First-principles data

HSE gives KCu2Br2Cl (Cmcm) a computed band gap of 3.54 eV.